## (21-30)-plane 180° domain wall of wz-CuI, IDB*-type boundary kinked every 2½ cells, advancing by displacement of its kinks
LDA on r2SCAN+rVV10 geometries results
remark: not checked against measurements; the functionals may have ended in unlike forms of the wall; a lower form on the path isn't counted
domain wall formation energy per unit area: 18.2 mJ/m²

## 180° (100) wall between ferroelectric domains of Pca21 orthorhombic ZrO2, unflipped tetragonal pattern, in-register polar layers, under -3% (a) and 0% (b) strain orthogonal to the polar axis
DFT-r2SCAN results
remark: not checked against measurements
domain wall formation energy per unit area: 180.3 mJ/m²
coherent domain-wall motion barrier per step, with O kept in its cation tetrahedron: 45.6 mJ/m²
polarization step across the wall, oxygen staying in its cation tetrahedron: 112.8 μC/cm²

## 180° (010) wall between ferroelectric domains of Pca21 orthorhombic HfO2, tetragonal pattern unchanged across the wall, polar layers staggered by half a cell, nonpolar axes a and b strained by +3% and 0%, respectively
HSE06 on r2SCAN+rVV10 geometries results
remark: not checked against measurements
domain wall formation energy per unit area: 193.1 mJ/m²